According to PBEsol (partly with r²SCAN force constants) + T-matrix and Boltzmann transport, carbon-site chromium (Cr(C)) in 3C-CSi (charge +1, 3 unpaired electrons, Cr relaxed off the site, like an interstitial beside a vacancy, no free-carrier scattering, 1e20 defects/cm³) (remark: the same calculation in r2SCAN missed its lab check on dopants that give free carriers; leaves out scattering by the defect's spin or reorientation; may not be converged in the phonon mesh) has a lattice thermal conductivity κL at 300 K in the mass-only approximation for defect scattering of 270 W/m-K.